* NbRh2Al3 (P4/mmm): DFT-LDA (remark: doubtful: it includes the strain energy of another functional's geometry) formation enthalpy -0.81 eV atom⁻¹
* beta″-MgAl3, in the unit cell of MgGa3: HISS+SOC (remark: doubtful) Fermi velocity averaged over the Fermi surface 15.24 10⁵ m/s